Simulation summary

Calculations on an N atom (in C10H29N5Ta; bonded to 2 C and Ta, and to Si of the surface; N-C 1.48 to 1.49 Å, N-Ta 2.58 Å, N-surface Si 1.80 Å) of reacted Ta(NMe2)5 (split into C8H23N4Ta (on N and Si), H (on N) and C2H6N (on Si)) on pristine β-Si₃N₄(0001) (coverage 0.67 × 10¹⁴ cm⁻²) with r²SCAN on r²SCAN+rVV10 geometries (remark: the surface is metastable, as it has a lower form; other products may be lower) yield an atoms-in-molecules (AIM) charge on N in the ground state of -1.48 e, a net Bader charge of the core-ionized nitrogen atom, core-hole charge included of -1.31 e and an adsorbate's uptake of Bader electrons in response to core ionisation (overstates the charge transfer) of 0.20.